Computed values

[v2-sregTM] Y2ScInN4 in Cmmm: computed smallest direct gap = 0.987 eV
[GGA-PBEsol] CaLa2Zn in P4/mmm, +1.6% biaxial strain in the (100) plane: lowest optical phonon at the zone centre (negative if imaginary) = 73.39 cm⁻¹
[PET-MAD-S 1.6 (machine-learned potential)] KVCl6 in F-43m: formation energy = -1.49 eV/atom
[GAM] Cs2Co4Se3S in Amm2: computed band gap = 0.00 eV
[HISS+SOC] SrAg2Te2 in P-3m1: volume = 29.6 Å³/atom
[LDA] Ga5NPAs3 in Cm: volume = 19.1 Å³/atom
[GGA-PBEsol] MnFe2Co3 in P2/m: formation energy = 0.04 eV/atom
[PBEsol on HSE06 bands+SOC] MgZn2SSe2 in I-4m2: electron mobility at 300 K (mean over directions) = 419.3 cm²/(V s), electron mobility at 300 K (in the basal plane) = 412.9 cm²/(V s), electron mobility at 300 K (along c) = 432.0 cm²/(V s), hole mobility at 300 K (mean over directions) = 35.26 cm²/(V s), hole mobility at 300 K (in the basal plane) = 37.31 cm²/(V s), hole mobility at 300 K (along c) = 31.15 cm²/(V s)